Calculated properties

Formula & Space group & Functional & Result \\
\hline
TaHfC & P3m1, trigonal & DFT (r2SCAN) & unsigned quadrupole coupling constant (QCC) of Ta 308 MHz; Ta NQR frequency ν_NQR (highest line) 66.1 MHz; electric field gradient (EFG) V_zz at carbon nuclei 0.07 ×10²¹ V/m²; quadrupole asymmetry parameter for carbon 0.00 \\
Cs2Li2UTe4 & C2/m & r2SCAN+rVV10 & magnetization M 0.0 μB per atom \\
IrSrTeO6 & P312, trigonal & r2SCAN shifted to the HSE06 gap & refractive index extrapolated to infinite wavelength 2.16; ε_∞ 4.67; 589 nm refractive index 2.02; double refraction at long wavelengths 0.388; birefringence Δn at 589 nm 0.431; energy at which direct absorption first reaches 1 per micrometre 1.79 eV \\
Rh6ZrU & P4/mmm, tetragonal & DFT (r2SCAN) & width of the hyperbolic frequency range 0.00 eV; absorptive part ε_2 of the interband dielectric function averaged from 800 to 2500 nm 43 \\